{"formula": "AgAu₅CdPt", "sg": "Immm", "xc": "PET-OMAD-S (machine-learned potential)", "ΔH_f [eV/atom]": -0.1}